DFT results

r2SCAN gives intermetallic ThIrAl in P-62m, hexagonal an Im ε_inter at ħω = 0.5 eV of 78, an Im ε_inter at ħω = 0.75 eV of 52, an Im ε_inter at ħω = 1 eV of 35, an Im ε_inter at ħω = 1.25 eV of 31, an Im ε_inter at ħω = 1.5 eV of 24 and an Im ε_inter at ħω = 2 eV of 20.
r2SCAN predicts that SrYb(CN2)Cl2 in Cm has a conduction-band effective mass of 0.51 m0.
r2SCAN predicts that D03 triiron aluminide has an average Bader charge of Fe of -0.48 e and an average Bader charge of Al of 1.45 e.
r2SCAN predicts that Sc3C2Br in P63/mmc, hexagonal has a me* in the ab plane of 0.45 m0 and a conduction-band effective mass along c of 1.7 m0.
r2SCAN+rVV10 predicts that La4PTe3 in R-3m, rhombohedral has a mean imaginary dielectric constant ε₂ due to interband transitions at wavelengths of 800 to 2500 nm of 10.
r2SCAN+rVV10 gives CuPuBr6 (copper plutonium bromide) in C2/m, monoclinic a magnetic moment at the Cu site of -0.50 μB and a magnetic moment at the Pu site of 4.08 μB.
r2SCAN gives the 121Sb Mössbauer spectrum of Ti6AuSb2 in P-62m a δIS (Sb, rel. to InSb) of 2.18 mm/s, a signed quadrupole coupling constant (QCC) of Sb of -3.08 mm/s, a Vzz at the Sb nucleus of 7.03 ×10²¹ V/m² and an asymmetry parameter of the electric field gradient at Sb of 0.00.
r2SCAN+SOC predicts that C9H14Br4 in P-1, triclinic has a valence-band spin splitting of 0.00 meV, a valence-band spin-splitting coefficient α of 0.00 eV Å, a CB spin splitting of 0.00 meV and a spin-splitting coefficient α for conduction electrons of 0.00 eV Å.
r2SCAN predicts that intermetallic BaMgSn in P63/mmc, hexagonal has a distance to the convex hull of 91 meV per atom, a cohesive energy of 2.94 eV atom⁻¹, a theoretical density of 4.38 g/cc and a formation energy with SOC of -0.610 eV atom⁻¹.
r2SCAN+rVV10 predicts that CaSr2AsN in P4/mmm, tetragonal has a conduction-band effective mass of 0.22 m0.
r2SCAN gives YSc2As in Cmcm a calculated bandgap of 0.00 eV.
r2SCAN gives Y3Mg in Immm a C_abs/V of a small sphere in water (400–700 nm) of 21 μm²/μm³ and a C_abs/V of a small sphere in water (700–1350 nm) of 7.1 μm²/μm³.